DFT results

Within r2SCAN, Co₄Pt₄NiRh₅ in Pm, monoclinic is found to have a net spin moment of 1.0 μ_B/atom.
Within HSE06, AlBN₂(010) surface in Pc, monoclinic (t_film = 5.6 Å) is found to have a γ_surf of 2.3 J/m2.
AgCuF₃ in Pnma, orthorhombic was studied in r2SCAN (remark: doubtful: it relaxed to a cell whose proportions differ from the given one's by over 8%), where its cell volume per atom equals 12 Å³/atom.
Rhenium substituting for magnesium (ReMg) in Mg₂C₃ in Pnnm, orthorhombic (12.5% Re doping) was studied in PBEsol (remark: doubtful), where its cell spin magnetic moment equals 0.351 Bohr magnetons and its max. atomic spin moment ms equals 0.101 Bohr magnetons.